DFT results

RPBE-D3(0) on r2SCAN+rVV10 geometries run on h-BN monolayer (free-standing) with a divacancy, plus one C atom (remark: r2SCAN+rVV10 missed the one such barrier measured; the top is a crossing of two spin states, not a saddle; partly strain, at r2SCAN+rVV10's lattice constant) finished: TS energy for passing through the layer relative to the pristine-layer adatom = -6.94 eV
HSE06-D3(BJ) on r2SCAN+rVV10 geometries run on single silicon atom on a suspended graphene membrane with one carbon atom missing (remark: barely checked against measurements) finished: deepest-site energy referenced to an adatom on the defect-free sheet = -8.43 eV